First-principles data

With RPBE//rev-vdW-DF2, we obtain for Al(N(CH3)2)3 adsorbed on Al/Cu-terminated θ-CuAl2(101) (remark: the same calculation in rev-vdW-DF2 missed its lab check) an energy of adsorption (negative = exothermic) of -0.72 eV and a formation energy relative to Al(s), CH4(g), NH3(g) and H2(g) of 5.74 eV.

Calculations on the etch step (*Ge)GeCl3 + HF(g) → *GeH + GeCl3F(g) (HF breaking the last Ge-Ge back bond) on Ge(111) with a single hydrogen atom chemisorbed on each first-layer germanium atom (1.25 nm² surface cell) with transition-state theory on HSE06-D3(BJ)//r²SCAN+rVV10 with a ωB97M-V cluster correction (remark: r2SCAN+rVV10 missed its lab check on barriers) yield a log10 of the reaction rate per free site in s⁻¹ from the gas phase at 1 Torr and 25 °C of -35.1, a log10 of the reaction rate per free site in s⁻¹ from the gas phase at 1 Torr and 250 °C of -18.9, a log10 of the reaction rate per free site in s⁻¹ from the gas phase at 1 Torr and 600 °C of -10.2, a log₁₀[k(25 °C)/s⁻¹] for reaction from the adsorbed complex of -29.1 and a log₁₀[k(250 °C)/s⁻¹] for reaction from the adsorbed complex of -11.7.

With r2SCAN meta-GGA, we obtain for a substrate-free layer, 0.82 nm thick, parallel to the (11-20) plane of Cu2Al3 (P-3m1, #164) (at 300 K, for charge transport in the [1-100] direction in a slab of 4 atomic planes) (remark: not checked against measurements) a G_ball/W of 5.93 G₀/nm, a Sharvin conductance per unit cross section GSh/A of 0.560 ×10¹⁵ S/m², a ballistic conductance per area normalized to the bulk value of 1.00 and an electrical conductivity normalized to the bulk value for the same constant relaxation time of 0.816.

Calculations on the gas-phase silylation Pt(acac)2 + SiHCl3 → Pt(SiCl3)(acac) + Hacac, with Hacac as the enol form of acetylacetone (Hacac: acetylacetone (enol), acac: acetylacetonate) with PBE0-D3(BJ)//ωB97X-D3(BJ) (remark: not checked against measurements) yield a TS enthalpy at 298 K relative to separated reactants (singlet pathway, step 1 of 2) of 97.8 kJ/mol.

Calculations on an O atom (bonded to 3 Ga at 1.86 to 1.95 Å) in am-Ga2O3 (pristine, quenched model 8) with LAK on r²SCAN geometries (remark: such values missed their lab check; a learned potential made the glass) yield a ¹⁷O quadrupole coupling constant (C_Q) of 5.76 MHz.

Calculations on [CeF4(H2O)3]⁻(aq) (distorted capped trigonal prismatic, doublet) with B3LYP-D4/C-PCM with no outer waters yield a distance from the most positive H to its bonded O atom of 0.970 Å, an E_ZPE of 198.3 kJ/mol and a CN(Ce) of 7.

Calculations on the band of the N-H stretch of weakly hydrogen-bonded NH2 bonded to Si (one mode per cell) at the reacting site before the step N-HfCl2(NH2)* + NH3 → N-HfCl(NH2)2* + HCl (earlier: HfCl4 binds at N-H and loses Cl as HCl, then NH3 replaces the grafted group's Cl with NH2, releasing HCl) on NH2/NH-terminated β-Si3N4(0001) (6.0 NH2 nm⁻², 6.0 NH nm⁻²) (cell area 1.5 nm²) with r²SCAN+rVV10 (remark: such values missed their lab check in r2SCAN+rVV10) yield a harmonic wavenumber of 3362 cm⁻¹ and a harmonic wavenumber after deuteration (H → D) of 2444 cm⁻¹.

With r²SCAN ΔSCF, we obtain for an added Y atom (bonded to 6 O at 2.16 to 2.33 Å and 1 Mo at 3.56 Å; 3.0 Å into the monoclinic HfO2(010) from the electrode's outer plane) at Y on Hf's site (3.0 Å into the monoclinic HfO2(010) from the electrode's outer plane) in a stack of monoclinic HfO2(010) between Mo(110) electrodes with 5.6 more O per nm² (remark: atoms' shifts narrowly missed their lab check; one small model of the interface; atoms move off their sites; the oxide's binding energies are probably too high) an Y 3d core-level shift relative to the free YF3 molecule (solid BE from EF, molecular BE from E_vac) of -8.79 eV.

With r²SCAN-D4/SMD//B3LYP-D4, we obtain for the oxidation of the Ge–Ge bond in the Ge model cluster GeH(GeH3)(OH)-GeH3 by aqueous H2SO5 (3 additional explicit water molecules, 1 M preassociated etchant, stepwise oxidation) (remark: this method missed its lab check; in ωB97M-V/SMD it lies below a neighboring minimum, so is no barrier from that side) a relative Gibbs energy of TS2 (hydrogen transfer, 25 °C, separated reactants as zero) of 13.5 kJ/mol.

With LAK with a full core hole on r²SCAN geometries, we obtain for an O atom (neighbours Ga at 1.92 Å (which has 4 O), Zn at 1.96 Å (4 O), Zn at 2.07 Å (4 O), Zn at 2.08 Å (4 O); 2.9 Å from the defect) at an O vacancy (charge +2; the missing O was bonded to 2 In and 2 Zn; nearest metals In at 2.4 Å, Zn at 2.4 Å, In at 2.4 Å, Zn at 2.5 Å and Zn at 3.2 Å) in amorphous InGaZnO4 (cooled at 270 K/ps) (1 eV broadening, energy scale calibrated to ZnO's measured peak) (remark: such values missed their lab check; a learned potential made the glass) an O K-edge onset energy (σ = 0.25 Mb) of 532.44 eV, an O K-edge XAS centroid (528–548 eV) of 538.16 eV and an E_peak of the O K-edge absorption (single peak) of 534.8 eV.

With harmonic transition-state theory on RPBE//rev-vdW-DF2, we obtain for the loss of one H atom from adsorbed CH3CH2OH to the Ru(0001) surface, leaving CH2CH2OH* and H*, at a PF3 precoverage of 2.9 per nm² (surface cell area 1.02 nm²) (remark: any barrier to entering the layer is left out) a log10 of the unblocked reaction probability per gas-surface encounter at 300 °C (no blocking by the layer) of -12.2.

Calculations on the reaction Mo(PhEt)2* → Mo(PhEt)* + PhEt* on Mo(321) precovered with 5.4 CO per nm² (1.67 nm² cell, PhEt: ethylbenzene) with harmonic transition-state theory on optB88-vdW//rev-vdW-DF2 (remark: the same calculation in rev-vdW-DF2 missed its lab check on clean surfaces' barriers; may be too fast, as any rise to the separated fragments isn't counted) yield a log10 of the unblocked reaction probability per gas-surface encounter at 300 °C (no blocking by the layer) of 0.0.

Calculations on the niobium-yttrium pair (Nb_Hf–Y_Hf) in m-hafnium(IV) oxide (lowest-energy configuration for each charge state) with HSE06 hybrid DFT (remark: not checked against measurements) yield a relaxation volume at charge -1, Fermi level at the top of the valence band of 5.2 Å³ and a relaxation volume in charge state -1 with the Fermi level at the conduction band minimum of 5.2 Å³.

With ωB97M-V with measured sublimation enthalpies, we obtain for the reaction Rh(acac)(CO)2(g) → Rh(s) + CH2C(OH)CHCO(g) + 1/2 C2H2(g) + 2 CO(g) + H2(g) (acac: acetylacetonate) (remark: this method missed its lab check) a reaction enthalpy at 298 K of 3.61 eV.

With r²SCAN+rVV10, we obtain for SF6 on an initially clean (110) surface of GaAs (molecularly adsorbed at 0.74 per nm²) (remark: at best metastable, as a reacted form is lower in r2SCAN+rVV10) a net charge of the adsorbed species by Bader partitioning of -0.05 e and a vacuum level shift upon adsorption of -0.14 eV.

With HSE06 on r²SCAN geometries, we obtain for an In atom (bonded to 6 O; to 7 O without the defect; 2.34 Å from the defect) at an O vacancy holding one H (charge +1; as H on metal; the missing O was bonded to 1 In and 2 Ga; nearest metals Ga at 1.8 Å, In at 2.3 Å, Zn at 2.8 Å, Zn at 2.8 Å and Zn at 3.1 Å) in amorphous In-Ga-Zn-O (In:Ga:Zn = 1:2:1) (remark: such values missed their lab check, which had only other elements; a learned potential made the glass; the sign means little, as η is near 1) a ¹¹⁵In NMR quadrupolar coupling parameter C_Q of -130 MHz.

With DD-PBE0 on HSE06 geometries, we obtain for S on O's site in HfZrO4 (Pc) (polar orthorhombic phase, Hf and Zr in alternate (001) planes, charge +1, spin 1/2, on the O site with 2 Hf and 1 Zr at a mean 2.11 Å, about C1 symmetry, nucleus: O with 2 Hf at 2.07 to 2.20 Å and 1 Zr at 2.17 Å, 2.6 Å from the atom with the most spin) (remark: this charge is never the stable one) an isotropic ¹⁷O hyperfine constant A_iso of -22.3 MHz, an A_dip(¹⁷O) (A∥ = A_iso + 2A_dip) of -16.7 MHz and a Voronoi spin population of the atom of 0.100 electrons.

With HSE06 hybrid DFT, we obtain for an O vacancy near the interface of amorphous SiO2 on β-Ga2O3(-201) (1.0 Å into the β-Ga2O3 from interface 1, at a site bonded to 3 Ga) (remark: one site in one model; this method missed its lab check; includes rebonding) a configuration coordinate displacement ΔQ for the +2/0 transition of 14.3 amu^½ Å.

With ωB97M-V/C-PCM//B3LYP-D4, we obtain for aqueous silicon–hydrogen bond oxidation in the Si(SiH3)3–H cluster model of Si with HO2⁻ as the oxidant (1 mol L⁻¹ etchant, stepwise oxidation mechanism, no extra explicit waters) (remark: this method missed its lab check; the change with temperature is unreliable; B3LYP-D4 and ωB97M-V disagree, so the saddle may be misplaced; probably too high, as this functional overestimates saddles with a long O-O bond; with so few waters the barrier may be far off) a log10(k_Eyring/s⁻¹) per bond at 80 °C with 1 mol/L etchant of 1.0.

Calculations on the B(CH2)(CH3)2 + HCl abstraction channel of the gas-phase Cl + B(CH3)3 reaction with ωB97X-D3(BJ) yield a ΔS of reaction at 1 bar and 298 K of 29.6 J/(mol K) and a reaction zero-point energy change ΔE_ZPE of -14.3 kJ/mol.

With PBE0-D3(BJ)/SMD//B3LYP-D4 with no outer waters, we obtain for the aqueous conversion of [Hf(HPO4)(OH)(H2O)4]⁺ (pentagonal bipyramidal, singlet, ligand bound by 2 phosphoryl O, protonated at phosphoryl O) to [Hf(HPO4)(OH)(H2O)5]⁺ (dodecahedral, singlet, ligand bound by 2 phosphoryl O, protonated at phosphoryl O) (balanced by liquid water; ligand, in any protonation state: phosphate) (remark: not checked against measurements) a standard Gibbs energy difference (products − reactants) at 25 °C of 20.8 kJ/mol.

With r2SCAN meta-GGA, we obtain for a Ga atom (bonded to 4 O; 3.04 Å from the defect) at interstitial H (charge +1; as a hydroxyl; nearest metals Ga at 2.3 Å, In at 2.8 Å, Ga at 3.0 Å, Zn at 3.1 Å and Ga at 3.2 Å) in amorphous In-Ga-Zn oxide (In:Ga:Zn = 1:4:1) (remark: such values missed their lab check; a learned potential made the glass; includes a lasting rearrangement of the glass) a C_Q (e²qQ/h) of ⁷¹Ga of 13.1 MHz and an asymmetry parameter of the nuclear quadrupole interaction of 0.15.

Calculations on an O atom (bonded to 4 Zn at 1.93 to 2.07 Å) in amorphous oxide of In and Zn in the atomic ratio 1:3 (pristine, quenched model 7) with r²SCAN with semicore states (remark: such values missed their lab check; a learned potential made the glass) yield a ¹⁷O quadrupole coupling constant (C_Q) of -1.39 MHz.

Calculations on adsorbed SiH3SiHSiH3 on iPr-dad-precovered (0.6 nm⁻²) Ni/Si-terminated NiSi(111) (1.54 nm² cell, iPr-dad: 1,4-diisopropyl-1,4-diazabutadiene) with r²SCAN+rVV10//rev-vdW-DF2 (remark: the same calculation in rev-vdW-DF2 missed its lab check on clean surfaces; the clean surface's cell may differ in width) yield a change in adsorption energy relative to the clean surface (positive = weaker binding) of -0.03 eV.

With r²SCAN+rVV10, we obtain for the reaction Si-O + H2S → Si-SH + H-O of one molecule with one Si-O bond in silicon oxycarbide (amorphous, 9 at% C, 0 at% H, model formula Si42C10O64) (a single typical 1.66 Å bond between the attacked Si (bound to 3 O, 1 C) and the leaving O (bound to 2 Si, bond angle 129°)) (remark: the glass is a bond-switching model) a ZPVE contribution to the reactant-complex energy (w.r.t. the infinitely separated molecule and glass) of 0.05 eV.

Calculations on the band of the antisymmetric C-H stretch of CH3 bonded to C (2 modes per cell) at the reacting site before the step O-Ru(EtCp)* + N2H4 → O-Ru(NHNH2)* + EtCpH (earlier: Ru(EtCp)(dmpd) binds at O-H and loses dmpd as Hdmpd; dmpd = 2,4-dimethylpentadienyl) on SiO2(101) (α-cristobalite, 4.9 single silanols/nm²) (cell area 1.6 nm²) with rev-vdW-DF2 (remark: not checked against measurements) yield an integrated IR absorption intensity per cell, polarised along the surface normal of 15 km/mol.

With r2SCAN meta-GGA, we obtain for tetragonal (P42/nmc) Hf0.5Zr0.5O2 (clamped to the polar phase's (011) plane at 0% biaxial strain, in its own lowest orientation, one quasi-random Hf16Zr16O64 cell) (remark: the same calculation in r2SCAN+rVV10 missed its lab check) an energy relative to the polar orthorhombic Pca2_1 film of 59.3 meV per formula unit.

With r2SCAN meta-GGA, we obtain for a regular Si-N bond near the interface of nitrided SiO2 on the polar faces of 4H-SiC (1.6 Å into the amorphous SiO2 from interface 1, the Si face, (0001), of 4H-SiC against nitrided SiO2, total charge 0, reaction: Si-N + H2 → Si-H + H-N) (remark: one path at one site in one model; may include a change elsewhere in the stack; not checked against measurements) an energy of the reaction-path starting point relative to the neutral site and H2 at infinite separation of 0.01 eV, a TS energy referenced to the separated reactants, neutral site and gas-phase H2 of 2.23 eV and a ΔEFS vs. neutral site + H2(g) of 0.90 eV.

With HISS, we obtain for interstitial H near the interfaces of the Si(001)/SiO2/Hf0.5Zr0.5O2 stack (0.6 Å into the amorphous SiO2 from interface 2, the first interface of SiO2 with Hf0.5Zr0.5O2, bonded to 1 O at charge +1, bonded to 1 Hf at charge -1, Fermi level at the VBM of Si, against H2 molecules) (remark: one site in one model; its depth differs with its charge; not checked against measurements) a formation energy for a defect charge of -1 of 0.82 eV.

With transition-state theory on r²SCAN+rVV10, we obtain for a single Pt adatom on Ta(110) under 3% of biaxial tension (remark: not checked against measurements; the program warned about an electronic state) a surface-diffusion hop rate per path, lowest-barrier direction, 25 °C of 1.4 s⁻¹, a surface-diffusion hop rate per path, lowest-barrier direction, 100 °C of 340 s⁻¹, a surface-diffusion hop rate per path, lowest-barrier direction, 250 °C of 180000 s⁻¹ and a surface-diffusion hop rate per path, lowest-barrier direction, 400 °C of 5.6e+06 s⁻¹.

Calculations on near-interface N vacancy in Al2SiO5/GaN(0001) (d = 6.1 Å from interface 2 into GaN, (000-1) N-face of GaN abutting Al2SiO5, NN: 4 Ga) with r2SCAN meta-GGA (remark: one site in one model; one charge is only metastable; the same calculation in HSE06 missed its lab check) yield a trap energy ET − EV for the +1/0 transition, with respect to the GaN valence band of 2.68 eV, a trap energy ET − EV for the +1/-1 transition, with respect to the GaN valence band of 2.65 eV and a trap energy ET − EV for the 0/-1 transition, with respect to the GaN valence band of 2.62 eV.

Calculations on the reactant complex of the gas-phase reaction Mo((CH3)3CN)2(N(CH3)2)2 + SiH3OH → Mo((CH3)3CNH)((CH3)3CN)(N(CH3)2)2(OSiH3) (singlet; second reactant: a molecular model of a lone silanol, in its smallest model; surface modeled: silica) with ωB97M-V//ωB97X-D3(BJ) (remark: not checked against measurements) yield a relative enthalpy ΔH at 298 K (isolated reactants taken as zero) of -36.2 kJ/mol.